When polar orthorhombic (Pca21) HfO2 with Si on 3.12% of the cation sites and Sn on 3.12% of the cation sites (stress-free, one quasi-random Hf30SiSnO64 cell, single domain, axis 1 the long one and 3 along the polarization as counted from fluorite) is calculated with DFT-LDA (remark: not checked against measurements), the elastic stiffness C44 is 91 GPa, the elastic stiffness C55 is 85 GPa and the elastic stiffness C66 is 128 GPa.
When HfCl4 adsorbed on a full inhibitor layer of diethyl disulfide (bound by Et2S2 → 2 C2H5S*; 2.5 per nm²) on clean ruthenium (0001) surface (1.57 nm² surface unit cell, gas-phase pressure of 10 Pa) is calculated with transition-state theory on r²SCAN+rVV10 (remark: not checked against measurements; it binds more strongly between the inhibitors; rates may be too high at low temperature; the inhibitors move aside, over an unknown barrier; with estimated vibrations), the log10(θ) at adsorption-desorption equilibrium for the intact molecule, 250 °C, reactions ignored is -6.1.
We ran ωB97M-V/SMD//B3LYP-D4 on H2O2-mediated Si–Si oxidation in water at the SiH2-Si edge unit of a Si(100) cluster model (ten-atom Si cage, dangling bonds saturated with hydrogen) (reactants plus 3 explicit H2O, etchant conc. 1 M, multistep oxidative route) (remark: this method missed its lab check) and found that its electronic energy of the pre-reaction complex with respect to the separated reactants is -24.2 kJ/mol, its relative electronic energy of TS1 (Si–O formation and 2 H transfers, separated reactants taken as zero) is 54.2 kJ/mol, its electronic energy of the intermediate relative to the separated reactants (with the bond whole) is 52.3 kJ/mol, its electronic energy of the second transition state relative to the separated reactants (Si-O forms, Si-Si breaks and O-O breaks) is 75.5 kJ/mol and its ΔEel(separated reactants → product complex) is -495.3 kJ/mol.
We ran DD-RSH-CAM on a Co substitutional on Ga (CoGa) in alpha-gallium nitride (remark: this method missed its lab check on levels) and found that its luminescence band width at 300 K for capture of an electron by the defect with charge 0 is 0.54 eV.
We ran r²SCAN with semicore states on a Ga atom (bonded to 4 O at 1.82 to 2.01 Å) in amorphous InGaZnO_x (In/Ga/Zn molar ratio 3/2/1) (melt-quench model no. 1, without defects) (remark: such values missed their lab check; a learned potential made the glass; the sign means little, as η is near 1) and found that its gallium-71 quadrupolar coupling C_Q is -24.9 MHz.
We ran r²SCAN+rVV10 on one He atom on free-standing graphene with a divacancy whose 4 rim atoms are replaced by N (at the penetration transition state) and found that its out-of-plane distance from the sheet's midplane is 0.00 angstrom, its lateral separation from the defect centre is 0.00 angstrom, its Bader charge q on the He atom is -0.03 e, its nearest-neighbour He(guest)–N(sheet) separation is 2.02 angstrom, its pore expansion (mean in-plane displacement of the nearest atoms away from the guest) is 0.05 angstrom and its maximum atomic displacement in the sheet is 0.29 angstrom.
When RuO4 adsorbed on a full inhibitor layer of methanesulfonic acid (bound by MeSO3H + OH* → CH3SO3* + H2O; 0.7 per nm²) on methylated amorphous SiO2 (a model of SiOCH), with 2.8 Si-CH3 and 1.4 OH per nm² (1.45 nm² cell, gas at 10 Pa) is calculated with transition-state theory on r²SCAN+rVV10 (remark: not checked against measurements; one patch of a glass that a learned potential made; the slab may have a lower form; with estimated vibrations), the log10(θ) at adsorption-desorption equilibrium for the intact molecule, 250 °C, reactions ignored is -7.6.
When a substrate-free Hf0.5Zr0.5O2 film with a thickness of 8 cation layers, cut parallel to the (011) plane of the polar Pca21 crystal (P ∥ c, alternating Hf/Zr planes, 3 H2O(ads)/37 Å² on each face) is calculated with r²SCAN+rVV10 (remark: not checked against measurements), the ECoN in cation layer 7 (numbered from the positive face of the polarization) is 6.6 and the ECoN in cation layer 8 (numbered from the positive face of the polarization) is 6.3.
We ran r²SCAN+rVV10 on the reaction H2(g) + Cl* → H* + HCl(g) (exchange with a surface group; the two bonds swap partners) at a surface Si atom on otherwise H-covered 4H-SiC(11-20) (a neighbouring C bears H, 1.07 nm² cell) and found that its R(H-Si) in the transition-state geometry, new bond is 1.83 angstrom, its R(H-Cl) in the transition-state geometry, new bond is 1.89 angstrom, its d(H–H) at the TS (bond cleaved) is 0.81 angstrom, its R(Si-Cl) in the transition-state geometry, bond broken is 2.54 angstrom and its lower bound on ν_imag at the transition state is 352 cm-1.
When an O atom (bonded to 1 In and 3 Zn; to 3 Zn without the defect; 3.54 Å from the defect) at an O vacancy holding one H (charge +1; as H on metal; the missing O was bonded to 2 In and 2 Zn; nearest metals Zn at 2.0 Å, In at 2.2 Å, Zn at 2.2 Å, In at 2.3 Å and Ga at 3.7 Å) in amorphous InGaZnO_x (In/Ga/Zn molar ratio 5/1/6) is calculated with LAK on r²SCAN geometries (remark: such values missed their lab check; a learned potential made the glass), the ¹⁷O quadrupolar coupling constant C_Q is -2.03 MHz.
We ran rev-vdW-DF2 on SiMe2Cl2 adsorbed on bare RuAl(110) (molecular adsorbate, areal density 1.00 nm⁻²) (remark: the same calculation in r2SCAN+rVV10 missed its lab check; at best metastable, as a reacted form is lower in r2SCAN+rVV10) and found that its adsorption energy, negative when adsorption is favourable is -0.84 eV.
When a Cu substitutional on Al (CuAl) in magnesium aluminate spinel is calculated with HSE (remark: this method missed its lab check), the highest stable charge state is 1 e and the lowest value of q among the stable charge states is -2 e.
We ran CCSD(T)//ωB97X-D3(BJ) on the gas-phase dissociative ionization e⁻ + HfMeF → HfMe + F⁺ + 2 e⁻ (remark: not checked against measurements; the spin-orbit correction may lower a closed shell slightly too much) and found that its minimum energy thermochemically required for the reaction at 0 K is 24.23 eV.
When an O atom (bonded to 2 In and 1 Zn; 3.30 Å from the defect) at an O vacancy (charge +2; the missing O was bonded to 1 In and 2 Zn; nearest metals Zn at 1.9 Å, Zn at 2.3 Å, In at 2.4 Å, Zn at 3.3 Å and In at 3.3 Å) in a-InGaZnO4 model prepared by cooling at 270 K/ps is calculated with LAK on r²SCAN geometries (remark: such values missed their lab check; a learned potential made the glass), the ¹⁷O quadrupolar coupling constant C_Q is 4.90 MHz.
We ran r²SCAN+rVV10 on one Ar atom in a-SiCN:H (21 at.% H, Si46N32C26H28) (lowest-energy solute site in one amorphous cell, centred 2.22 Å from the nearest atom of the solute-free host, minimum solute–host separation r(Ar–H) = 2.26 Å) (remark: not checked against measurements; the glass is a bond-switching model) and found that its E_sol (vs. free gas, < 0 if bound) is 0.10 eV and its vibrational zero-point contribution to the solution energy E_sol is 0.02 eV.
We ran r²SCAN-D4//ωB97X-D3(BJ) on the unimolecular decomposition of OsS2(g) to OsS(g) and S(g) (remark: not checked against measurements) and found that its BDE at 0 K is 5.47 eV.